Computed values

With r²SCAN, we obtain for Al$_{4}$Pd$_{2}$Sc$_{5}$ in Pbam a volume-normalized absorption cross section of a small nanosphere in water (400–700 nm) of 17 μm²/μm³ and a volume-normalized absorption cross section of a small nanosphere in water (700–1350 nm) of 5.3 μm²/μm³.

Calculations on CaTi2Pt2 in I4/mmm with r²SCAN yield a volume-normalized absorption cross section of a small nanosphere in water (400–700 nm) of 19 μm²/μm³ and a volume-normalized absorption cross section of a small nanosphere in water (700–1350 nm) of 7.5 μm²/μm³.

Calculations on In$_{3}$RhCa$_{3}$Ge$_{2}$ in P$\bar{6}$2m with r²SCAN yield a volume-normalized absorption cross section of a small nanosphere in water (400–700 nm) of 16 μm²/μm³ and a volume-normalized absorption cross section of a small nanosphere in water (700–1350 nm) of 5.5 μm²/μm³.

With r²SCAN, we obtain for Ge₂MgSm₂ in P4/mbm a volume-normalized absorption cross section of a small nanosphere in water (400–700 nm) of 11 μm²/μm³ and a volume-normalized absorption cross section of a small nanosphere in water (700–1350 nm) of 4.5 μm²/μm³.

Calculations on NiCo$_{3}$Si$_{4}$ in R3 with r²SCAN yield a volume-normalized absorption cross section of a small nanosphere in water (400–700 nm) of 11 μm²/μm³ and a volume-normalized absorption cross section of a small nanosphere in water (700–1350 nm) of 4.6 μm²/μm³.

With r²SCAN, we obtain for Ru$_{2}$KP$_{2}$ in I4/mmm a volume-normalized absorption cross section of a small nanosphere in water (400–700 nm) of 12 μm²/μm³ and a volume-normalized absorption cross section of a small nanosphere in water (700–1350 nm) of 8.2 μm²/μm³.

With r²SCAN, we obtain for Cu$_{12}$Hf in I4/mmm a volume-normalized absorption cross section of a small nanosphere in water (400–700 nm) of 16 μm²/μm³ and a volume-normalized absorption cross section of a small nanosphere in water (700–1350 nm) of 3.1 μm²/μm³.

With r2SCAN+rVV10, we obtain for AgSe$_{2}$ in C2/m a volume-normalized absorption cross section of a small nanosphere in water (400–700 nm) of 24 μm²/μm³ and a volume-normalized absorption cross section of a small nanosphere in water (700–1350 nm) of 7.5 μm²/μm³.

Calculations on GaZn$_{2}$CuSe$_{4}$ in R3m with r²SCAN yield a volume-normalized absorption cross section of a small nanosphere in water (400–700 nm) of 5.4 μm²/μm³ and a volume-normalized absorption cross section of a small nanosphere in water (700–1350 nm) of 8.5 μm²/μm³.

Calculations on Rh5IrPt2 in I4/mmm with r²SCAN yield a volume-normalized absorption cross section of a small nanosphere in water (400–700 nm) of 6.9 μm²/μm³ and a volume-normalized absorption cross section of a small nanosphere in water (700–1350 nm) of 1.4 μm²/μm³.

With r²SCAN, we obtain for SnIn$_{3}$Mg$_{2}$ in Fmmm a volume-normalized absorption cross section of a small nanosphere in water (400–700 nm) of 8.7 μm²/μm³ and a volume-normalized absorption cross section of a small nanosphere in water (700–1350 nm) of 1.4 μm²/μm³.

With r²SCAN, we obtain for Ba$_{3}$Si$_{5}$ in Cmcm a volume-normalized absorption cross section of a small nanosphere in water (400–700 nm) of 13 μm²/μm³ and a volume-normalized absorption cross section of a small nanosphere in water (700–1350 nm) of 7.4 μm²/μm³.

Calculations on Mg2Al7 in P-31m with r²SCAN yield a volume-normalized absorption cross section of a small nanosphere in water (400–700 nm) of 3.7 μm²/μm³ and a volume-normalized absorption cross section of a small nanosphere in water (700–1350 nm) of 0.95 μm²/μm³.

Calculations on Pd$_{7}$La$_{3}$Ge$_{2}$ in I4/mmm with r²SCAN yield a volume-normalized absorption cross section of a small nanosphere in water (400–700 nm) of 15 μm²/μm³ and a volume-normalized absorption cross section of a small nanosphere in water (700–1350 nm) of 6.4 μm²/μm³.

With r²SCAN, we obtain for Pb$_{2}$PtRb in Cmcm a volume-normalized absorption cross section of a small nanosphere in water (400–700 nm) of 17 μm²/μm³ and a volume-normalized absorption cross section of a small nanosphere in water (700–1350 nm) of 7.6 μm²/μm³.

Calculations on ZnPdIr$_{2}$Mg$_{2}$Y$_{3}$ in Amm2 with r²SCAN yield a volume-normalized absorption cross section of a small nanosphere in water (400–700 nm) of 16 μm²/μm³ and a volume-normalized absorption cross section of a small nanosphere in water (700–1350 nm) of 4.6 μm²/μm³.

Calculations on GaHf$_{5}$ in Cmmm with r²SCAN yield a volume-normalized absorption cross section of a small nanosphere in water (400–700 nm) of 15 μm²/μm³ and a volume-normalized absorption cross section of a small nanosphere in water (700–1350 nm) of 4.2 μm²/μm³.

Calculations on AlZnNi$_{2}$ in Fm$\bar{3}$m with r²SCAN yield a volume-normalized absorption cross section of a small nanosphere in water (400–700 nm) of 29 μm²/μm³ and a volume-normalized absorption cross section of a small nanosphere in water (700–1350 nm) of 6.8 μm²/μm³.

Calculations on Hf2SnC in R-3m with r²SCAN yield a volume-normalized absorption cross section of a small nanosphere in water (400–700 nm) of 14 μm²/μm³ and a volume-normalized absorption cross section of a small nanosphere in water (700–1350 nm) of 6.8 μm²/μm³.

Calculations on Sc$_{8}$Ge$_{3}$AsTe$_{4}$ in R$\bar{3}$m with r²SCAN yield a volume-normalized absorption cross section of a small nanosphere in water (400–700 nm) of 14 μm²/μm³ and a volume-normalized absorption cross section of a small nanosphere in water (700–1350 nm) of 4.1 μm²/μm³.

With r2SCAN+rVV10, we obtain for Eu2Cd2As3 in C2/m a volume-normalized absorption cross section of a small nanosphere in water (400–700 nm) of 7.5 μm²/μm³ and a volume-normalized absorption cross section of a small nanosphere in water (700–1350 nm) of 3.3 μm²/μm³.

With r²SCAN, we obtain for BaCa2LaPd in P4/mmm a volume-normalized absorption cross section of a small nanosphere in water (400–700 nm) of 38 μm²/μm³ and a volume-normalized absorption cross section of a small nanosphere in water (700–1350 nm) of 7.8 μm²/μm³.

With r²SCAN, we obtain for Sn$_{3}$Ti$_{2}$Hf$_{3}$ in P6$_{3}$/mcm a volume-normalized absorption cross section of a small nanosphere in water (400–700 nm) of 14 μm²/μm³ and a volume-normalized absorption cross section of a small nanosphere in water (700–1350 nm) of 4.4 μm²/μm³.

Calculations on Mn$_{3}$Ge in Pmmn with r²SCAN yield a volume-normalized absorption cross section of a small nanosphere in water (400–700 nm) of 13 μm²/μm³ and a volume-normalized absorption cross section of a small nanosphere in water (700–1350 nm) of 5.0 μm²/μm³.